Computed values

r²SCAN gives the yttrium carbide Y$_{5}$C [R-3m] a magnetic moment of 0.00 μB/atom.
r²SCAN+rVV10 predicts that Sr$_{2}$ZnAsP [Pmmn] has a magnetic moment of 0.00 μB/atom.
r²SCAN gives Heusler SnPd2Tb (remark: 4f moments left out) a magnetic moment of 0.00 μB/atom.
r²SCAN+rVV10 predicts that the palladium selenide Pd$_{3}$Se$_{2}$ [R32] has a magnetic moment of 0.00 μB/atom.
r²SCAN predicts that zincblende beryllium oxide has a magnetic moment of 0.00 μB/atom.
r²SCAN gives the scandium iridium boride ScIr$_{3}$B$_{2}$ [P6/mmm] (remark: the magnetic order is undecided) a magnetic moment of 0.00 μB/atom.
r²SCAN gives the Ta-Pd-Au compound TaPd$_{5}$Au$_{2}$ [I4/mmm] a magnetic moment of 0.00 μB/atom.
r²SCAN predicts that Y$_{7}$V$_{8}$AsO$_{32}$ [I-4] has a magnetic moment of 0.00 μB/atom.